Computed values

According to PBEsol ΔSCF on r2SCAN+rVV10 geometries, a C atom (in a molecule with no bond to the surface; bonded to 3 H and S) of intact adsorbed MeSO3H on α-cristobalite SiO2(101) with OSiMe3 and OH coverages of 2.4 and 2.4 nm⁻² (coverage 0.61 per nm²) (remark: its lab check passed, but had no case like this; one of several forms of this termination) has an EB(C 1s) (adsorbate-free surface E_vac = 0, calibrated to one experimental line) of 290.82 eV.
At the PBEsol ΔSCF on r2SCAN+rVV10 geometries level, a C atom (bonded to 3 H and Ga; C-Ga 2.00 Å; one of 2 alike) of intact adsorbed GaMe3 on β-Si3N4(10-10) surface with 4.5 NH2 and 4.5 NH groups per nm² (coverage 0.76 per nm²) (remark: its lab check passed, but had no case like this) shows an EB(C 1s) (adsorbate-free surface E_vac = 0, calibrated to one experimental line) of 287.71 eV.
At the PBEsol ΔSCF on r2SCAN+rVV10 geometries level, a C atom (in C8H20N2OTa; bonded to 3 H and C; C-C 1.52 Å; one of 2 alike) of the adsorbed product of the step O-Ta(NtBu)(NEt2)2* + H2O → O-Ta(NtBu)(NEt2)(OH)* + HNEt2 (earlier: Ta(NtBu)(NEt2)3 binds at O-H and loses NEt2 as HNEt2) on hydroxylated monoclinic HfO2(-111), with 2.3 terminal OH and 2.3 bridging OH per nm² (coverage 0.76 per nm²) (remark: its lab check passed, but had no case like this; the product may have lower forms) shows an EB(C 1s) (adsorbate-free surface E_vac = 0, calibrated to one experimental line) of 290.22 eV.
According to HSE06 ΔSCF on r2SCAN+rVV10 geometries, a C atom (in C3H9OSi; bonded to 3 H and Si; one of 3 alike) of reacted SiMe3(OH) (split into C3H9OSi (on Zr) and H (on O)) on bare monoclinic ZrO2(-111) (coverage 0.75 per nm²) (remark: its lab check passed, but had no case like this; other products may be lower) has an EB(C 1s) (adsorbate-free surface E_vac = 0, calibrated to one experimental line) of 289.20 eV.